Calculated properties

| crystal | space group | case | method | remark | result |
|---|---|---|---|---|---|
| CaCdAsCl | R-3m | - | LDA | - | theoretical band-gap energy 0.9 eV |
| Mg3Mn3Se4Te2 | P3m1 | +3% biaxial strain in the (0001) plane, other dimensions held | v2-sregTM | not the ground state | largest local magnetic moment (spin contribution) 4.439 Bohr magnetons |